First-principles data

trigonal Al2ScYO6 (P-3m1), on the lattice of YLuAl2O6 by revTPSS → conduction-band effective mass 0.39 mₑ
cubic Al3BAs4 (P-43m) by PBEsol+D3 → V/N 20.4 Å³/atom
PtNi3Si4 (Pm), +1.5% uniaxial strain along [010] by CHGNet 0.3.0 (machine-learned potential) → V/N 13.0 Å³/atom
AuI (P42/ncm) by LDA (VWN) → calculated Eg (direct) 1.501 eV